DFT results

BaCe₂Si₂S₈ (Cc, No. 9) by r²SCAN+rVV10 → mean Bader atomic volume of barium 26.9 Å³, mean Bader atomic volume of cerium 20.5 Å³, mean Bader atomic volume of silicon 5.5 Å³, mean Bader atomic volume of sulfur 30.6 Å³
FrGdTe₄ (P4/nbm, No. 125) by r²SCAN+rVV10 → VB1–VB2 splitting in the spin channel of the VBM 0.64 eV
Cs₂BeHfTe₄ (Fddd, No. 70) by r²SCAN+rVV10 → theoretical bandgap energy 2.08 eV
CsNiVBr6 (C2) by r²SCAN+U+rVV10 → 4p orbital population per Br atom (occupied states) 5.5, normalized first moment of the occupied Br 4p projected density of states about the VBM -1.93 eV
Ca₆RhTe₂ (P-62m, No. 189) by r²SCAN+rVV10 → theoretical bandgap energy 0.00 eV
Pd₅Al₆ (Immm, No. 71) by DFT (r2SCAN) → elastic constant C44 83.4 GPa, elastic constant C55 48.2 GPa, elastic constant C66 82.0 GPa
Ni₂TaAl (Fm-3m, No. 225) by DFT (r2SCAN) → bare intraband plasma frequency ħω_p 4.20 eV, lowest plasmon excitation energy 16.69 eV, solar energy absorption of an opaque layer 50 %, luminous transmittance of a 10 nm thick film 25 %, mean ε2 over 800–2500 nm (interband only, no Drude term) 26
Co₆RhIr (P-6m2, No. 187) by DFT (r2SCAN) → mean Bader effective charge Q_B of Co 0.22 e, mean Bader effective charge Q_B of Rh -0.48 e, mean Bader effective charge Q_B of Ir -0.82 e
Nb6InAl (Pm-3) by DFT (r2SCAN) → dip position in the reflection spectrum 490 nm, reflectance at the dip 51 %
Cu₂InGe (P2₁/m, No. 11) by DFT (r2SCAN) → V/N 16.5 Å3/atom
CsPaMoO6 (Imma) by DFT (r2SCAN) → EFG tensor eigenvalue V_zz for Mo 4.50 ×10²¹ V/m², η of the EFG at Mo 0.11, abs(C_Q) for Mo 2.39 MHz, highest-frequency Mo NQR line 0.716 MHz
PtRhO2 (R-3m) by DFT (r2SCAN) → mean Bader atomic volume of platinum 18.4 Å³, mean Bader atomic volume of rhodium 11.2 Å³, mean Bader atomic volume of oxygen 8.9 Å³
CuAs₄S₃Cl (Pbcm, No. 57) by r²SCAN+rVV10 → n-type DOS effective mass 0.87 m_e, N_c at 300 K 2e+19 cm⁻³, energy separation to the next conduction band 0.10 eV, effective mass of a hole (m*_h) 1.8 m_e, density of states effective mass of holes 1.2 m_e, valence band effective density of states N_v at 300 K 3.4e+19 cm⁻³
CaCoIr2Ga4 (R-3m) by DFT (r2SCAN) → shear modulus μ 48.4 GPa, E-modulus 125 GPa, Poisson ratio 0.30, mass density 9.59 g cm⁻³, incompressibility K 93.2 GPa, universal elastic anisotropy index 2.2
BaSrOSe (Pca21) by r²SCAN + SOC → r2SCAN gap with SOC 2.58 eV
YZr₅P₆ (C2/m, No. 12) by DFT (r2SCAN) → E_f -1.56 eV atom⁻¹
ScRh₂Al (P4/mmm, No. 123) by DFT (r2SCAN) → imaginary part of the interband dielectric function at 3 eV 12, imaginary part of the interband dielectric function at 5 eV 15
BaSr2Mg2In2 (R-3m) by DFT (r2SCAN) → electronic density of states at the Fermi level N(E_F) 0.31 per eV per atom
Sc₄AgAl₃ (I4/mmm, No. 139) by DFT (r2SCAN) → reflectivity for light of wavelength 450 nm 51 %, reflectivity for light of wavelength 550 nm 53 %, reflectivity for light of wavelength 633 nm 57 %, reflectivity for light of wavelength 650 nm 58 %
Na4PdP2S8 (P-1) by DFT (r2SCAN) → shortest P–S bond length 2.02 angstrom, shortest Pd–S bond length 2.34 angstrom, shortest Na–S bond length 2.82 angstrom
ScRhZn (Cmcm, No. 63) by DFT (r2SCAN) → 3d orbital population per Sc atom (occupied states) 1.8, normalized first moment of the occupied Sc 3d projected density of states about E_F -2.05 eV, 4d orbital population per Rh atom (occupied states) 8.6, normalized first moment of the occupied Rh 4d projected density of states about E_F -2.51 eV, 3d orbital population per Zn atom (occupied states) 10, normalized first moment of the occupied Zn 3d projected density of states about E_F -7.37 eV
Cd₄Te₃S (Pmn2₁, No. 31) by r²SCAN+rVV10 → energy above the convex hull 14 meV/atom, cohesive energy (E_coh) 2.56 eV atom⁻¹, mass density 5.62 g cm⁻³, formation energy E_f calculated with spin–orbit coupling (SOC) -0.564 eV atom⁻¹
indium (R-3m, No. 166) by DFT (r2SCAN) → shear modulus μ 12.7 GPa, E-modulus 34.5 GPa, Poisson ratio 0.36, mass density 7.02 g cm⁻³, incompressibility K 39.2 GPa, universal elastic anisotropy index 6.1; vs experimental value: In (A6, I4/mmm): shear modulus = 3.68 GPa; In (I4/mmm): Poisson's ratio = 0.45 (298 K); In (body-centered tetragonal, I4/mmm): bulk modulus = 42.58 GPa (adiabatic); In (face-centred tetragonal, I4/mmm): Young's modulus = 10.8 GPa, density = 7.31 g/cm³ (293 K)
cobalt(II) phosphide (P-4m2, No. 115) by DFT (r2SCAN) → electronic density of states at the Fermi level N(E_F) 0.66 per eV per atom
BaCu₂V₂O₈ (I-42d, No. 122) by r²SCAN+U → EFG tensor eigenvalue V_zz for Cu -17.2 ×10²¹ V/m², η of the EFG at Cu 0.13, abs(C_Q) for Cu 91.6 MHz, highest-frequency Cu NQR line 45.9 MHz
HgZnS2 (I-42d) by DFT (r2SCAN) → non-SOC r2SCAN band gap 0.98 eV
Ce5Ir4 (Pnma) by DFT (r2SCAN) → Ce 5d PDOS at E_F (states/eV/Ce atom) 0.69, Ce 4f PDOS at E_F (states/eV/Ce atom) 1.76, Ir 5d PDOS at E_F (states/eV/Ir atom) 0.18
BaLaRh₂In₄ (Amm2, No. 38) by DFT (r2SCAN) → mean ε2 over 800–2500 nm (interband only, no Drude term) 26
SmBi (Fm-3m) by r²SCAN+rVV10 → real part of the relative permittivity at 633 nm 8.9, imaginary part of the dielectric function at 633 nm 12
Rb₂U₂HfSe₆ (C2/m, No. 12) by r²SCAN+rVV10 → electron m* (∥ b) 0.34 m_e, electron eff. mass (15° off the (100) normal) 0.91 m_e, m_e* at 15° from c 2.0 m_e
Bi₂MgF₁₂ (P-1, No. 2) by r²SCAN+rVV10 → mean Bader effective charge Q_B of Bi 3.03 e, mean Bader effective charge Q_B of Mg 1.81 e, mean Bader effective charge Q_B of F -0.65 e
ScCuAu4Zn2 (R-3m) by DFT (r2SCAN) → imaginary part of the interband dielectric function at 0.5 eV 83, imaginary part of the interband dielectric function at 0.75 eV 71, imaginary part of the interband dielectric function at 1 eV 45, imaginary part of the interband dielectric function at 1.25 eV 33, imaginary part of the interband dielectric function at 1.5 eV 24, imaginary part of the interband dielectric function at 2 eV 14